At the hybrid DFT (HSE06) level, the (0001) face of Co3Al4 (R-3m, No. 166) (12.8 Å film) (remark: doubtful: it includes the strain energy of another functional's geometry) shows a specific surface energy of 1.83 J/m².
According to BLYP, the (100) surface of LuAu4 (I4/m) (9.9 Å film) (remark: doubtful: it includes the strain energy of another functional's geometry) has a specific surface energy of 1.10 J/m².
According to DFT (LDA), the (110) face of Zr6C3O2 (C2/m, No. 12) (9.4 Å film) (remark: doubtful: it includes the strain energy of another functional's geometry) has a specific surface energy of 2.95 J/m².
At the PET-OMat-S (machine-learned potential) level, the (10-11) face of W4Ni9 (R-3m, No. 166) (7.9 Å film) shows a specific surface energy of 2.60 J/m².